{"formula": "gaseous BMe2(OAc)", "case": "name: (acetato)dimethylborane", "xc": "B2GP-PLYP-D3(BJ)//ωB97X-D3(BJ)", "remark": "not checked against measurements; the ion is at best metastable", "anion vertical detachment energy [eV]": 0.95}
{"formula": "electron-impact cracking of ZrF4(PH3) gas to ZrF4⁺ + PH3 + 2e⁻", "xc": "r2SCAN-D4//ωB97X-D3(BJ)", "remark": "not checked against measurements", "thermochemical threshold energy at 0 K [eV]": 13.83}
{"formula": "reaction of adsorbed TiF4 with adsorbed AlH3 to give adsorbed AlH3F and adsorbed TiF3 on Al-terminated γ-TiAl(110)", "xc": "optB88-vdW//rev-vdW-DF2", "remark": "the same calculation in rev-vdW-DF2 missed its lab check", "activation barrier from the separately adsorbed reactants [eV]": 0.64}
{"formula": "the gas-phase dissociation Si(OMe)4⁺ → Si(OMe)3⁺ + OCH3", "xc": "ωB97M-V//ωB97X-D3(BJ)", "remark": "not checked against measurements", "dissociation energy at 0 K [eV]": 1.68}
{"formula": "tetragonal P42/nmc ZrO2", "case": "on a (001) polar-phase template at +2% epitaxial strain, each phase in its own minimum-energy orientation", "xc": "DFT (LDA)", "remark": "not checked against measurements; the tetragonal cell is distorted, and is tetragonal only on average", "shortest edge of the pseudocubic cell [Å]": 5.093, "middle edge of the pseudocubic cell [Å]": 5.117, "longest edge of the pseudocubic cell [Å]": 5.318}
{"formula": "the gas-phase reaction SiMe3(NEtMe) → SiHMe3 + MeN=CHMe", "xc": "transition-state theory on ωB97M(2)//PBE0-D3(BJ)", "remark": "not checked against measurements", "log10 of the high-pressure rate constant in s⁻¹ (200 °C)": -23.2, "log10 of the high-pressure rate constant in s⁻¹ (300 °C)": -16.8, "log10 of the high-pressure rate constant in s⁻¹ (400 °C)": -12.3}
{"formula": "extra Mg atom in OSG (SiCOH) with a CH3:Si ratio of 1:3", "case": "charge state q = +1, electron chemical potential at midgap, average over the cells' most stable sites", "xc": "r2SCAN+rVV10 on r2SCAN geometries", "remark": "not checked against measurements; the glass is a bond-switching model", "solution energy (against bulk Mg) [eV]": 0.68, "solution energy (against a free Mg atom) [eV]": -1.13}
{"formula": "solid Mo(C16H20)H2 (C16H20 has SMILES CC(C)(c1ccc[cH-]1)C(C)(C)c1ccc[cH-]1)", "case": "molecular solid, C2/c, 4 f.u. per primitive cell", "xc": "rev-vdW-DF2", "remark": "this method missed its lab check on differences between like compounds; this functional's sublimation energies depend on the pseudopotentials", "static sublimation energy (no vibrations) [kJ/mol]": 122.8, "sublimation enthalpy at 298 K (estimated as the static energy minus 2RT) [kJ/mol]": 117.8, "energy to separate the crystal into unrelaxed molecules [kJ/mol]": 124.8, "energy change of a free molecule on relaxing from its shape in the crystal [kJ/mol]": -2.0}
{"formula": "N_O in amorphous In-Ga-Zn-O (In:Ga:Zn = 3:1:1)", "case": "fourfold O site in the pristine host, with Zn at 2.07 Å and In at 2.12, 2.16 and 2.22 Å", "xc": "DFT-r2SCAN", "remark": "a learned potential made the glass; not checked against measurements, and a related check on crystals missed; one site in one model", "transition level above valence band (+1/-1) [eV]": 0.60}
{"formula": "gaseous Pd(PMe3)3", "xc": "PBE0-D3(BJ)", "dipole moment [D]": 0.21, "HOMO energy [eV]": -4.63, "calculated HOMO-LUMO gap [eV]": 4.27, "zero-point energy [kJ/mol]": 896.4, "standard entropy at 298 K [J/(mol K)]": 698, "harmonic wavenumber of the strongest infrared band [cm-1]": 949}
{"formula": "low-density a-InGaZnO4 model with ρ = 5.24 g·cm⁻³", "case": "Zn atom (bonded to 3 O; to 4 O without the defect; 3.83 Å from the defect) at an O vacancy (charge 0; the missing O was bonded to 1 In and 2 Zn; nearest metals Zn at 1.6 Å, In at 1.8 Å, Zn at 2.1 Å, Zn at 3.8 Å and In at 4.0 Å)", "xc": "LAK on r2SCAN geometries", "remark": "such values missed their lab check; a learned potential made the glass", "quadrupole coupling C_Q of ⁶⁷Zn [MHz]": 55.3}
{"formula": "RhAl", "sg": "Pm-3m", "case": "unsupported Ø 0.81 nm nanowire with [111] axial orientation, made, 20-atom Al10Rh10 repeat unit", "xc": "RPBE on rescaled r2SCAN geometries", "density of states at the Fermi level [states/(eV atom)]": 0.342}
{"formula": "B/La co-substituted wurtzite AlN with cation-site fractions of 8.33% B and 8.33% La", "case": "unstressed, disorder represented by a single Al40B4La4N48 quasirandom cell", "xc": "DFT-r2SCAN", "remark": "the same calculation in r2SCAN+rVV10 missed its lab check", "optical permittivity perpendicular to c": 4.78, "optical permittivity along c": 4.85}
{"formula": "Si", "sg": "Fd-3m", "case": "uniaxial tension along [100] superimposed on a constant hydrostatic pressure of 8 GPa, other stress components relaxed, stress and strain relative to the hydrostatic state", "xc": "DFT-r2SCAN", "remark": "not checked against measurements; in r2SCAN an instability sets in before the peak", "ideal tensile strength (first peak of the true stress) [GPa]": 33.7, "engineering tensile strain at the peak stress [%]": 23.8}
{"formula": "gas-phase dissociation ZnMe(OtBu) → ZnMe + OtBu", "xc": "r2SCAN-D4//ωB97X-D3(BJ)", "remark": "not checked against measurements", "bond dissociation energy at 0 K [eV]": 3.68}
{"formula": "monoclinic HfO2(-111) hydroxylated to 2.3 bridged and 2.3 terminal OH groups/nm²", "case": "surface O atom (bonded to 2 Hf, and to C of the adsorbate; 0.7 Å below the adsorbate-free surface's top heavy atom) beside intact adsorbed Mo(CO)6, adsorbed at an areal density of 0.76/nm²", "xc": "HSE06 ΔSCF on r2SCAN+rVV10 geometries", "remark": "its lab check passed, but had no case like this; a bond of the surface opens", "core-level O 1s binding energy (from the vacuum level of the adsorbate-free surface, calibrated to one measured line) [eV]": 536.67, "core-level O 1s binding-energy shift (relative to the substrate's own line) [eV]": 1.47}